Task: estimate the r2SCAN result for GaAl7N8 in Cmmm (+2% biaxial strain in the (001) plane, other dimensions held).
Answer: mean distance to the nearest neighbour 2.041 Å, shortest distance from Al to its first shell of neighbours 2.016 Å and longest distance from Al to its first shell of neighbours 2.089 Å